DFT (r2SCAN) run on K2O6BrCl in R3m (remark: doubtful) finished: cell length c = 16.56 Å, average distance from Br to its 3 nearest neighbors = 1.670 Å
DFT-PBEsol run on L12 MgAg3 in Pm-3m, -0.8% biaxial strain in the (001) plane finished: density of states within about 0.2 eV of the Fermi energy = 0.278 states/eV per atom, avg. Fermi velocity v_F = 12.36 10⁵ m/s, direction-averaged ω_p = 8.653 eV, free-carrier plasma energy in the ab plane = 8.609 eV, ω_p ∥ c = 8.740 eV, mean ρ_0 × λ over crystal directions = 8.588 10⁻¹⁶ Ω m²
DFT-PBEsol run on trigonal NiCuRu in P3m1 finished: volume per atom = 11.9 Å³ per atom
DFT-PBEsol run on marcasite-type iron diselenide in Pnnm, +1% uniaxial strain along [001] finished: distance from selenium to the furthest atom in its first coordination sphere = 2.564 Å, average Poisson strain = -0.235 %
DFT-PBE run on trigonal PdAuGaSb in P3m1 finished: E_f = -0.31 eV/atom
DFT-PBEsol run on LaRuC in P4/nmm finished: E_f = -0.05 eV/atom
DFT-PBEsol run on BaSiF6 in R-3m finished: elastic stiffness c33 = 133.4 GPa, elastic stiffness c44 = 19.59 GPa, Voigt-Reuss-Hill Poisson ratio ν_VRH = 0.303, speed of sound (longitudinal, polycrystalline) = 4.670 km s⁻¹, θ_D^el = 351.9 K
GW (G₀W₀@PBE) run on Na2Te in Fm-3m, -3% uniaxial strain along [001] finished: theoretical lowest direct bandgap = 3.475 eV